[DFT (LDA)] trigonal NaK₂Cl₃ [P-3m1], neutral vacancy on the sodium sublattice (V_Na), in-plane biaxial strain of -1.2%, (0001) orientation (pseudocubic {111}), 24-atom simulation cell, elemental phases as reference (remark: doubtful: it includes the strain energy of another functional's geometry): E_f = 5.25 eV